First-principles data

r2SCAN+U run on triclinic AgCoF6 (#2), temperature: 550 (remark: without scattering by spins) finished: lattice thermal conductivity along the most conductive direction at 550 K (BTE, r2SCAN+U) = 3.02 W/(m K), r2SCAN+U BTE mean phonon thermal conductivity at 550 K neglecting phonon-isotope scattering = 2.09 W/(m K), a-axis lattice thermal conductivity κ_lat at 550 K (r2SCAN+U, phonon BTE) = 2.30 W/(m K), b-axis κL at 550 K from the phonon BTE with r2SCAN+U = 1.61 W/(m K), lattice thermal conductivity along the c axis at 550 K (BTE, r2SCAN+U) = 3.00 W/(m K)